formula, case, theory, remark, ¹⁷O QCC (C_Q) [MHz]
amorphous InGaZnO4, "O atom (bonded to 2 In and 1 Ga; 3.54 Å from the defect) at an O vacancy holding two H (charge 0; as one H on metal and a hydroxyl; the missing O was bonded to 3 In; nearest metals In at 2.0 Å, In at 2.1 Å, In at 2.3 Å, Zn at 3.0 Å and Zn at 3.2 Å)", LAK on r2SCAN geometries, such values missed their lab check; a learned potential made the glass; it may ionize in a larger cell; includes a lasting rearrangement of the glass, 4.55